DFT results

Crystal, Space group, System, Method, Result
ordered Sn0.75Ge0.25Se2, "P-3m1, no. 164", "gallium on the tin site (site 1 of 2), 1 in 9", PBE+D3(BJ), lattice constant a 3.794 Å; lattice constant c 23.03 Å; mean distance from the doped site to its 6 nearest neighbours 2.618 Å; change in volume per atom -2.523 %
ordered ZnS0.875Te0.125, "P3m1, no. 156", "gallium on the zinc site (site 6 of 8), 4.17% Ga", DFT-PBEsol, lattice constant a 3.865 Å; lattice constant c 25.24 Å; mean distance from the doped site to its 4 nearest neighbours 2.456 Å; change in volume per atom 0.878 %
NaLaTi2O6, "Amm2, no. 38", -, DFT-PBE, lattice constant a 7.857 Å; lattice constant b 5.512 Å; lattice constant c 5.526 Å; density 4.907 g/cm³; mean distance to the nearest neighbour 2.055 Å; mean distance from Na to its 12 nearest neighbours 2.833 Å
ordered PtS0.4Se1.6, "P1, no. 1", -, rVV10, lattice constant a 3.784 Å; lattice constant b 5.148 Å; lattice constant c 16.49 Å